First-principles data

* AgBi2CuO2S2 (space group #115): r2SCAN meta-GGA band gap pressure coefficient 32.2 meV/GPa, computed ∂Eg/∂(ln V) -2.85 eV, computed volume deformation potential of the minimum direct band gap -4.59 eV, bulk modulus of elasticity 88.5 GPa
* NiSbO2 (space group #20): r²SCAN+U band gap pressure coefficient -61.7 meV/GPa, computed ∂Eg/∂(ln V) 4.47 eV, computed volume deformation potential of the minimum direct band gap 4.19 eV, d ln M/d ln V 0.01, bulk modulus of elasticity 72.5 GPa
* BiMgCo3O8 (space group R-3m): r²SCAN+U band gap pressure coefficient 32.6 meV/GPa, computed ∂Eg/∂(ln V) -4.19 eV, computed volume deformation potential of the minimum direct band gap -5.70 eV, bulk modulus of elasticity 129 GPa
* Sr2CaP4 (space group Fdd2): r²SCAN+rVV10 band gap pressure coefficient -39.7 meV/GPa, computed ∂Eg/∂(ln V) 1.95 eV, computed volume deformation potential of the minimum direct band gap 0.56 eV, bulk modulus of elasticity 49.1 GPa
* olivine-type Tm2ZnS4: r2SCAN meta-GGA (remark: 4f levels left out) band gap pressure coefficient -25.5 meV/GPa, computed ∂Eg/∂(ln V) 1.90 eV, computed volume deformation potential of the minimum direct band gap 1.90 eV, bulk modulus of elasticity 74.7 GPa
* PtN2Se2 (space group #12): r²SCAN+rVV10 band gap pressure coefficient -44.3 meV/GPa, computed ∂Eg/∂(ln V) 0.58 eV, computed volume deformation potential of the minimum direct band gap -0.05 eV, bulk modulus of elasticity 13.0 GPa
* Cu4HfTe4 (space group #121): r²SCAN+rVV10 band gap pressure coefficient -36.4 meV/GPa, computed ∂Eg/∂(ln V) 2.17 eV, computed volume deformation potential of the minimum direct band gap 1.42 eV, bulk modulus of elasticity 59.7 GPa
* CsNb(PO4)2 (space group C2/m): r2SCAN meta-GGA band gap pressure coefficient 37.2 meV/GPa, computed ∂Eg/∂(ln V) -0.91 eV, computed volume deformation potential of the minimum direct band gap -1.38 eV, bulk modulus of elasticity 24.6 GPa
* C2H6Ag2N12 (space group C2/c): r²SCAN+rVV10 band gap pressure coefficient -80.3 meV/GPa, computed ∂Eg/∂(ln V) 1.93 eV, computed volume deformation potential of the minimum direct band gap 0.58 eV, bulk modulus of elasticity 24.0 GPa
* AlPO4 (aluminum phosphate) (space group #4): r2SCAN meta-GGA band gap pressure coefficient 129 meV/GPa, computed ∂Eg/∂(ln V) -2.01 eV, computed volume deformation potential of the minimum direct band gap -1.69 eV, bulk modulus of elasticity 15.7 GPa; vs expt.: AlPO4 (berlinite, P3121): bulk modulus 29.3 GPa (single crystal, 298 K, adiabatic)
* C2H14N6O6P2Zn (space group #43): r²SCAN+rVV10 band gap pressure coefficient -13.7 meV/GPa, computed ∂Eg/∂(ln V) 0.42 eV, computed volume deformation potential of the minimum direct band gap 0.42 eV, bulk modulus of elasticity 30.3 GPa
* MgFeCrO4 (space group #74): r²SCAN+U band gap pressure coefficient -10.8 meV/GPa, computed ∂Eg/∂(ln V) 1.95 eV, computed volume deformation potential of the minimum direct band gap 1.95 eV, d ln M/d ln V 0.15, bulk modulus of elasticity 180 GPa
* C10H9BrClNO2 (space group P21): r²SCAN+rVV10 band gap pressure coefficient -94.6 meV/GPa, computed ∂Eg/∂(ln V) 1.50 eV, computed volume deformation potential of the minimum direct band gap 1.50 eV, bulk modulus of elasticity 15.8 GPa
* Bi2GeSe4 (space group R3m): r²SCAN+rVV10 band gap pressure coefficient 36.0 meV/GPa, computed ∂Eg/∂(ln V) -1.12 eV, computed volume deformation potential of the minimum direct band gap -0.16 eV, bulk modulus of elasticity 31.2 GPa
* Sr3Ca2P3 (space group #193): r²SCAN+rVV10 band gap pressure coefficient 49.0 meV/GPa, computed ∂Eg/∂(ln V) -2.14 eV, computed volume deformation potential of the minimum direct band gap -0.06 eV, d ln M/d ln V 0.02, bulk modulus of elasticity 43.6 GPa
* C5H8N6O (space group P-1): r²SCAN+rVV10 band gap pressure coefficient -63.8 meV/GPa, computed ∂Eg/∂(ln V) 0.91 eV, computed volume deformation potential of the minimum direct band gap 0.30 eV, bulk modulus of elasticity 14.2 GPa
* HP-potassium triborate: r2SCAN meta-GGA band gap pressure coefficient 191 meV/GPa, computed ∂Eg/∂(ln V) -9.19 eV, computed volume deformation potential of the minimum direct band gap -9.19 eV, bulk modulus of elasticity 48.1 GPa
* Bi3InO7 (space group #20): r2SCAN meta-GGA band gap pressure coefficient 9.5 meV/GPa, computed ∂Eg/∂(ln V) -1.12 eV, computed volume deformation potential of the minimum direct band gap -1.39 eV, bulk modulus of elasticity 117 GPa
* VO(SO4)·6H2O (space group #2): r²SCAN+U+rVV10 band gap pressure coefficient -23.4 meV/GPa, computed ∂Eg/∂(ln V) 0.58 eV, computed volume deformation potential of the minimum direct band gap 0.46 eV, d ln M/d ln V 0.11, bulk modulus of elasticity 24.9 GPa
* Ca4RuO6 (space group #167): r2SCAN meta-GGA band gap pressure coefficient -12.0 meV/GPa, computed ∂Eg/∂(ln V) 1.41 eV, computed volume deformation potential of the minimum direct band gap 1.33 eV, d ln M/d ln V 0.14, bulk modulus of elasticity 117 GPa
* Bi2Ga2Al2O9 (space group #55): r2SCAN meta-GGA band gap pressure coefficient -22.0 meV/GPa, computed ∂Eg/∂(ln V) 2.40 eV, computed volume deformation potential of the minimum direct band gap 3.26 eV, bulk modulus of elasticity 109 GPa
* C20H28N6O6 (space group #2): r²SCAN+rVV10 band gap pressure coefficient -103 meV/GPa, computed ∂Eg/∂(ln V) 1.33 eV, computed volume deformation potential of the minimum direct band gap 1.02 eV, bulk modulus of elasticity 12.9 GPa
* AsO2 (arsenic dioxide) (space group #2): r²SCAN+rVV10 band gap pressure coefficient 19.7 meV/GPa, computed ∂Eg/∂(ln V) -0.54 eV, computed volume deformation potential of the minimum direct band gap -1.78 eV, bulk modulus of elasticity 27.6 GPa
* BaAg2O2 (space group I41/amd): r2SCAN meta-GGA band gap pressure coefficient 2.7 meV/GPa, computed ∂Eg/∂(ln V) -0.16 eV, computed volume deformation potential of the minimum direct band gap -0.16 eV, bulk modulus of elasticity 59.0 GPa